Simulation summary

- ordered In₀.₂Ga₀.₈P₀.₄As₀.₆ (Imm2), [010] axis strained uniaxially by -2%: DFT (PBEsol) volume per atom 22 Å³ per atom
- P1 Se3 Te1 (P2₁/m), under 6 GPa pressure: r2SCAN meta-GGA volume per atom 22 Å³ per atom
- ordered Ge₁.₂₅Si₁.₇₅C (Pm), under 20 GPa pressure: GFN1-xTB (tight binding) volume per atom 15 Å³ per atom
- Cu1 Ni1 Rh1 Ru1 (Cmm2): DFT (PBEsol) volume per atom 13 Å³ per atom